When the (11-20) surface of InAuSb2 (space group P3m1) (8.6 Å film) is calculated with GGA-PBEsol, the E_surf is 0.19 J m⁻².
We ran PET-MAD-S 1.6 (machine-learned potential) on the (010) surface of ZrTiSi4 (space group P21/m) (7.3 Å film) and found that its E_surf is 1.74 J m⁻².
When the Na3As-type lithium phosphide (11-20) surface (6.3 Å thin film) is calculated with PBE+D3 (remark: doubtful: it includes the strain energy of another functional's geometry), the E_surf is 1.07 J m⁻².
When the (11-20) surface of Hf2ZrCN (space group R3m) (6.5 Å film) is calculated with SevenNet-0 (machine-learned potential), the E_surf is 2.06 J m⁻².
We ran GGA-PBEsol on the rock-salt lead telluride (001) surface (space group No. 225) (19.3 Å thin film) and found that its E_surf is 0.24 J m⁻².
When the (010) surface of HfTiO4 (space group P21/m) (5.5 Å film) is calculated with SevenNet-l3i5 (machine-learned potential), the E_surf is 0.89 J m⁻².
We ran PET-OMAD-S (machine-learned potential) on the Ti1 W7 (010) surface (space group No. 65) (6.7 Å thin film) and found that its E_surf is 3.31 J m⁻².
When the Ni3 Sn4 (110) surface (space group No. 12) (11.6 Å thin film) is calculated with GGA-PBE, the E_surf is 1.02 J m⁻².
When the Cu1 Ta1 Zr1 (100) surface (space group No. 107) (5.8 Å thin film) is calculated with r2SCAN+SOC (remark: doubtful: it includes the strain energy of another functional's geometry), the E_surf is 2.21 J m⁻².
We ran GGA-PBEsol on the ordered PbS0.5Se0.5 (11-20) surface (space group No. 166) (8.6 Å thin film) (remark: doubtful: it includes the strain energy of another functional's geometry) and found that its E_surf is 0.37 J m⁻².
We ran MACE-MPA-0 (machine-learned potential) on the (001) surface plane of vanadium dioxide(R) (5.6 Å thin film) and found that its E_surf is 1.13 J m⁻².
We ran AM05 on the chalcopyrite AGSe (110) surface (space group No. 122) (4.3 Å thin film) (remark: doubtful: it includes the strain energy of another functional's geometry) and found that its E_surf is 0.26 J m⁻².